PBEsol+SOC gives GdPt3Ge (P4mm) a net moment of 1.4 μB per atom.
mBEEF gives TiNiFe<sub>2</sub>Ir<sub>2</sub>Al<sub>2</sub> (P-4m2) (remark: not the ground state) a net moment of 0.6 μB per atom.
r2SCAN meta-GGA gives AuCu3-type UPb<sub>3</sub> (Pm-3m) a net moment of 0.0 μB per atom.
DFT-LDA predicts that NbCo<sub>6</sub>Mo (P4/mmm) has a net moment of 0.3 μB per atom.
HSE06 hybrid DFT gives MoVPt<sub>2</sub>S<sub>8</sub> (P2) (on the lattice of MoVPt2Se8) (remark: doubtful) a net moment of 0.1 μB per atom.
MGGAC gives V<sub>3</sub>SnO<sub>8</sub> (P2) a net moment of 0.2 μB per atom.
optB88-vdW gives Co7NiGe4 (C2/m) a net moment of 0.2 μB per atom.
MS-B86bl gives CrGeAl<sub>2</sub> (I4/mmm) a net moment of 0.0 μB per atom.
HSEsol gives Gd<sub>2</sub>Ni<sub>2</sub>In (P4/mbm) a net moment of 2.9 μB per atom.
HSE06 hybrid DFT predicts that Fe<sub>3</sub>Au<sub>2</sub> (P4/mmm) (on the lattice of Fe3Ni2) (remark: doubtful: it relaxed to a cell whose proportions differ from the given one's by over 8%) has a net moment of 1.8 μB per atom.
r²SCAN+rVV10 predicts that BaSrCaFeO6 (P42/mmc) has a net moment of 0.4 μB per atom.
DFT-LDA gives La<sub>2</sub>NiSnO<sub>6</sub> (P4/mmm) (at 4.5 GPa) a net moment of 0.1 μB per atom.